Compound & Space group & System & Method & Remark & Result \\
\hline
amorphous-phase In$_2$O$_3$ & - & In atom (neighbours O at 2.12, 2.18, 2.29, 2.31 and 2.63 Å; H at 1.72 Å; nearest metal In at 3.38 Å; 1.72 Å from the defect) at interstitial H (charge -1; as H on metal; nearest metals In at 1.7 Å, In at 3.1 Å, In at 3.1 Å, In at 3.2 Å and In at 3.5 Å) & LAK ΔSCF on r²SCAN geometries & not checked against measurements; a learned potential made the glass; usually not the lowest form at this charge; includes a lasting rearrangement of the glass; without the cell's charged background, about 0.2 eV higher per unit of positive charge & In 3d BE shift vs. mean In BE of the defect-free film 0.00 eV \\
amorphous HfO2 on amorphous In3GaZn2O8 & - & In atom (bonded to 5 O at 2.09 to 2.17 Å; 2.3 Å from the defect's centre; 1.8 Å into the amorphous In3GaZn2O8 from the interface) at an O vacancy (charge +2; 0.4 Å into the amorphous HfO2 from the interface) in a stack & HSE06 ΔSCF & atoms' shifts narrowly missed their lab check; one small model of the interface; includes a wider rearrangement of the stack; atoms move off their sites & core-level shift (CLS) of In 3d from its mean binding energy inside the pristine (defect-free) amorphous In$_3$GaZn$_2$O$_8$ 0.49 eV \\
non-crystalline In-Zn oxide of metal composition In:Zn = 2:1 & - & In atom (neighbours O at 2.11, 2.20, 2.20 and 2.23 Å; H at 1.80 Å; nearest metal In at 3.14 Å; 1.8 Å from the defect) at an O vacancy holding one H (charge +1; as H on metal; the missing O was bonded to 3 In and 1 Zn; nearest metals In at 2.3 Å, In at 2.4 Å, In at 2.4 Å, Zn at 2.7 Å and In at 2.9 Å) & r²SCAN ΔSCF & not checked against measurements; a learned potential made the glass; the structure isn't a minimum in HSE06; includes a lasting rearrangement of the glass; without the cell's charged background, about 0.2 eV higher per unit of positive charge & In 3d BE shift vs. mean In BE of the defect-free film 0.14 eV \\
amorphous 1:2:1 indium-gallium-zinc oxide & - & In atom (with a share of the trapped electrons; neighbours O at 2.15, 2.17, 2.25 and 2.30 Å; nearest metal Ga at 2.76 Å; 2.13 Å from the defect) at an O vacancy with one H 3.9 Å away (charge -1; as H on metal; the missing O was bonded to 2 Ga and 1 Zn; the metals nearest to the vacant site are Ga at 1.3 Å, Ga at 2.1 Å, In at 2.1 Å, Ga at 3.3 Å and Ga at 3.4 Å) & LAK ΔSCF on r²SCAN geometries & not checked against measurements; a learned potential made the glass; metals trap two of the electrons, and in HSE06 such forms are almost never as stable as charge +1; without the cell's charged background, about 0.2 eV higher per unit of positive charge & In 3d BE shift vs. mean In BE of the defect-free film -0.35 eV \\
amorphous 3:2:1 indium-gallium-zinc oxide & - & In atom (neighbours O at 2.08, 2.11, 2.13 and 2.18 Å; H at 1.84 Å; nearest metal Zn at 3.27 Å; 1.84 Å from the defect) at an O vacancy holding one H (charge -1; as H on metal; the missing O was bonded to 4 In; nearest metals In at 1.9 Å, In at 2.1 Å, In at 2.4 Å, In at 2.9 Å and Ga at 3.5 Å) & LAK ΔSCF on r²SCAN geometries & not checked against measurements; a learned potential made the glass; it may ionize in a larger cell; metals trap two of the electrons, and in HSE06 such forms are almost never as stable as charge +1; without the cell's charged background, about 0.2 eV higher per unit of positive charge & In 3d BE shift vs. mean In BE of the defect-free film -0.15 eV \\
amorphous 10:1:1 indium-gallium-zinc oxide & - & metal atom (of those within 4 Å) whose 1s level changes most at interstitial H (charge +1) & r²SCAN ΔSCF & not checked against measurements; a learned potential made the glass; without the cell's charged background, about 0.2 eV higher per unit of positive charge; some sites aren't minima in HSE06; some sites include a lasting rearrangement of the glass & avg. ΔBE(In 3d) (22 In sites, vs. mean In BE of the defect-free film) 0.10 eV; In 3d BE shift vs. the defect-free film's In mean (lowest of 22 In sites) -0.34 eV; ΔBE(In 3d) relative to the In mean in the defect-free film (max of 22 In sites) 0.57 eV; mean In 3d core-level binding-energy shift over the 8 sites bonded to 5 O (relative to the In mean in the defect-free film) 0.19 eV; mean In 3d core-level binding-energy shift over the 13 sites bonded to 6 O (relative to the In mean in the defect-free film) 0.03 eV \\
non-crystalline In-Ga oxide of metal composition In:Ga = 1:1 & - & In atom (neighbours O at 2.08, 2.08, 2.10, 2.14 and 2.28 Å; nearest metal In at 3.03 Å; 2.28 Å from the defect) at an O vacancy (charge +2; the missing O was bonded to 1 In and 2 Ga; nearest metals Ga at 2.1 Å, In at 2.3 Å, Ga at 2.4 Å, Ga at 3.0 Å and In at 3.5 Å) & r²SCAN ΔSCF & not checked against measurements; a learned potential made the glass; without the cell's charged background, about 0.2 eV higher per unit of positive charge & In 3d BE shift vs. mean In BE of the defect-free film 0.29 eV \\
beta-Ga2O3 & C2/m & In on Ga's site next to Ti on Ga's site, charge +1, on the Ga site with 6 O at 1.94 to 2.07 Å, atom: In with 6 O at 2.06 to 2.22 Å, part of the defect & HSE06 ΔSCF on r²SCAN geometries & such values missed their lab check, which had only other elements & In 3d core-level binding energy shift relative to substitutional In on the Ga site in charge state 0 0.52 eV \\
a-InGaZnO$_4$ (cooling rate 270 K/ps) & - & In atom (with a share of the trapped electrons; neighbours O at 2.16, 2.28, 2.37 and 2.57 Å; nearest metal Zn at 2.99 Å; 2.62 Å from the defect) at interstitial H (charge -1; as a hydroxyl; nearest metals In at 2.4 Å, In at 2.6 Å, Zn at 2.6 Å, Zn at 2.8 Å and Ga at 2.9 Å) & r²SCAN ΔSCF & not checked against measurements; a learned potential made the glass; it may ionize in a larger cell; metals trap two of the electrons, and in HSE06 such forms are almost never as stable as charge +1; includes a lasting rearrangement of the glass; without the cell's charged background, about 0.2 eV higher per unit of positive charge & In 3d BE shift vs. mean In BE of the defect-free film -0.58 eV \\
amorphous SiO$_2$ on an amorphous InGaZnO$_4$ substrate (structural model 2) & - & In atom (bonded to 5 O at 2.06 to 2.27 Å and 1 F at 2.37 Å; bonded to the added F; 2.6 Å into the amorphous InGaZnO4 from the interface) at an O vacancy with added F (charge +1; 1.9 Å into the amorphous InGaZnO4 from the interface) in a stack & HSE06 ΔSCF & atoms' shifts narrowly missed their lab check; one small model of the interface & ΔBE (In 3d, same atom, with defect minus without) 0.31 eV \\
amorphous 2:1:1 indium-gallium-zinc oxide & - & In atom (neighbours O at 2.11, 2.18, 2.22, 2.32 and 2.50 Å; H at 1.75 Å; nearest metal In at 3.17 Å; 1.75 Å from the defect) at interstitial H (charge -1; as H on metal; nearest metals In at 1.8 Å, In at 2.1 Å, In at 2.8 Å, Ga at 3.1 Å and In at 3.2 Å) & r²SCAN ΔSCF & not checked against measurements; a learned potential made the glass; usually not the lowest form at this charge; without the cell's charged background, about 0.2 eV higher per unit of positive charge & In 3d BE shift vs. mean In BE of the defect-free film -0.14 eV \\
amorphous 1:4:1 indium-gallium-zinc oxide & - & random atom, free of defects & HSE06 ΔSCF on r²SCAN geometries & not checked against measurements; a learned potential made the glass & highest In 3d core-level shift among 16 sites, relative to the mean In 3d binding energy of the defect-free film 0.67 eV; 1σ width of the In 3d core-level shift (CLS) distribution for 16 sites 0.34 eV; mean In 3d core-level binding-energy shift over the 6 sites bonded to 5 O (relative to the In mean in the defect-free film) -0.01 eV; mean In 3d core-level binding-energy shift over the 8 sites bonded to 6 O (relative to the In mean in the defect-free film) -0.10 eV; site-averaged O 1s CLS (64 sites, site BE minus mean O BE in the defect-free film) -0.05 eV; E$_b$(O 1s, lowest of 64 sites) − E$_b$(O 1s, defect-free film mean) -1.01 eV \\
amorphous HfO$_2$ on an amorphous In$_2$O$_3$ substrate & - & In atom (bonded to 4 O at 2.02 to 2.34 Å and 1 N at 2.17 Å; bonded to the added N; 2.2 Å into the amorphous In2O3 from the interface) at an O vacancy with 2 N in place of 2 O beside it (charge +3; spin moment 1 μB; 1.0 Å into the amorphous In2O3 from the interface) in a stack & HSE06 ΔSCF & atoms' shifts narrowly missed their lab check; one small model of the interface; the mean of any spin-split line; includes a wider rearrangement of the stack; an unsure alignment; atoms move off their sites; the defect has rebonded away from its first site & ΔBE (In 3d, same atom, with defect minus without) 0.43 eV \\
non-crystalline In-Ga oxide of metal composition In:Ga = 1:2 & - & In atom (with a share of the trapped electrons; neighbours O at 2.08, 2.23, 2.41 and 2.51 Å; nearest metal Ga at 2.69 Å; 1.58 Å from the defect) at an O vacancy holding one H (charge -1; as H on metal; the missing O was bonded to 1 In and 2 Ga; nearest metals Ga at 1.5 Å, In at 1.6 Å, Ga at 2.3 Å, Ga at 3.3 Å and In at 3.4 Å) & LAK ΔSCF on r²SCAN geometries & not checked against measurements; a learned potential made the glass; metals trap two of the electrons, and in HSE06 such forms are almost never as stable as charge +1; without the cell's charged background, about 0.2 eV higher per unit of positive charge & In 3d BE shift vs. mean In BE of the defect-free film -0.31 eV \\
amorphous In-Ga oxide (In:Ga = 3:1) & - & In atom (neighbours O at 2.11, 2.14, 2.27, 2.28 and 2.37 Å; H at 1.84 Å; nearest metal Ga at 3.30 Å; 1.84 Å from the defect) at interstitial H (charge -1; as H on metal; nearest metals In at 1.8 Å, In at 2.1 Å, In at 2.8 Å, In at 2.9 Å and In at 3.5 Å) & HSE06 ΔSCF on r²SCAN geometries & not checked against measurements; a learned potential made the glass; usually not the lowest form at this charge; without the cell's charged background, about 0.2 eV higher per unit of positive charge & In 3d BE shift vs. mean In BE of the defect-free film -0.03 eV \\
non-crystalline In-Zn oxide of metal composition In:Zn = 5:1 & - & In atom (neighbours O at 2.05, 2.05, 2.06 and 2.18 Å; nearest metal In at 3.16 Å; 2.43 Å from the defect) at an O vacancy (charge +2; the missing O was bonded to 4 In; nearest metals In at 2.4 Å, In at 2.4 Å, In at 2.5 Å, In at 2.6 Å and Zn at 3.7 Å) & HSE06 ΔSCF on r²SCAN geometries & not checked against measurements; a learned potential made the glass; without the cell's charged background, about 0.2 eV higher per unit of positive charge & In 3d BE shift vs. mean In BE of the defect-free film 0.82 eV \\